When α-NaVO3 [C2/c] is calculated with DD-RSH-CAM, the theoretical excess of the least direct gap over the band gap by DD-RSH-CAM is 0.04 eV.

When ReNi12Ca7O32 [Cm, No. 8] is calculated with r2SCAN+U, the volume is 11.2 Å³/atom.

We ran DFT-r2SCAN on Sm3NbO7 [Cmcm] and found that its formation energy is -3.57 eV/atom.

We ran DFT-HSE06 on Ba16Hf3Ti12SnO48 [I4mm] and found that its theoretical band gap is 3.68 eV.

When LiGaCl4 [P21/c] is calculated with DD-r2SCANH with spin-orbit coupling, the excess of the least direct gap over the band gap by DD-r2SCANH is 0.00 eV.

When K2ZnI4 (dipotassium tetraiodozincate) [P2_1/m, No. 11] is calculated with DFT-r2SCAN, the density is 3.67 g/cm³, the energy above competing phases is -9 meV/atom and the cohesive energy is 2.46 eV/atom.

We ran DFT-HSE06 on Ru3Hf2Sb2 [R3m, No. 160] and found that its theoretical least direct gap is 1.26 eV and its theoretical band gap with spin-orbit coupling is 1.07 eV.

We ran DFT-r2SCAN on the (0001) surface plane of Tl3Dy5 [P6_3/mcm, No. 193] and found that its work function is 3.07 eV.